Calculated properties

According to HISS, KAsF4 [C2] (+0.75% biaxial strain in the (001) plane) has a computed band gap of 7.01 eV. According to PBEsol+DMFT, Nb2ZrYGe2 [P4mm] has a computed band gap of 0.00 eV. At the HSE03 level, Al2InP3 [P3m1] (at 1 GPa) shows a computed band gap of 1.74 eV. According to HSE06, HgMgSe2 [P-4m2] (+3.6% biaxial strain in the (001) plane) has a computed band gap of 1.45 eV. According to HSE06, Zn3MgCd2S2Se4 [P1] has a computed band gap of 2.38 eV. At the HSE06 level, In2Zn2LuY3 [I4mm] shows a computed band gap of 0.00 eV. At the HSE06+D3(BJ) level, Bi2Sb2SeSTe4 [P2/m] shows a computed band gap of 0.23 eV. According to HSE06, TiSTe [P-3m1] (-1.5% biaxial strain in the (0001) plane) has a computed band gap of 0.00 eV. According to vdW-DF2, ScZn2LiSe4 [I-42m] has a computed band gap of 1.72 eV. According to mBJ, MgZnTe2 [I-42d] has a computed band gap of 2.88 eV. At the vdW-DF3-opt1 level, InAu2 [Cmcm] (on the lattice of Li2In) shows a computed band gap of 0.00 eV. According to r2SCANh, Zn2CdCaS4 [Amm2] has a computed band gap of 2.80 eV. According to r2SCAN, Ge2MnTe4 [C2/m] has a computed band gap of 0.00 eV. According to HSE06, GaZnRhIr [F-43m] (+1.5% biaxial strain in the (110) plane) has a computed band gap of 0.00 eV. According to HSE03, AlPd2Y [P6_3/mmc] (+1.12% shear strain between [11-20] and [1-100]) has a computed band gap of 0.00 eV. At the HSE06 level, Sn2In [C2/m] shows a computed band gap of 0.00 eV.